DFT (LDA) predicts that wurtzite AlN with Y on 8.33% of the cation sites ((0001) film at 0% biaxial strain, one quasi-random Al44Y4N48 cell) (remark: not checked against measurements) has a static k value perpendicular to the c-axis at fixed strain of 8.77 and a c-axis static dielectric constant, strain-clamped of 10.69.

DFT-r2SCAN gives wz-GaN:Mg,Ti with 8.33% Mg and 8.33% Ti as percentages of all cation sites (zero external stress, random alloy modelled by one Ga40Mg4Ti4N48 SQS) (remark: not checked against measurements) a static k value perpendicular to the c-axis at fixed strain of 10.27 and a c-axis static dielectric constant, strain-clamped of 11.97.